Crystal, Symmetry, Case, Functional, Density of states within about 0.4 eV of the Fermi level [states/eV per atom], Spin polarisation near the Fermi level [%], Largest spin moment on one atom [μB]
Fe3Pt2Pd2Ni3 intermetallic, "P4mm, tetragonal", "Co-on-Ni substitution (Co_Ni) (next to 4 Fe, 4 Ni and 4 Pt), 16.7% Co-doped", PBEsol, 1.063, -46.75, 2.987